According to SevenNet-0+D3(BJ) (machine-learned potential), BiSbSe3 [No. 10] has an energy relative to the R3m order with 33% unlike pairs of -5.358 meV/atom.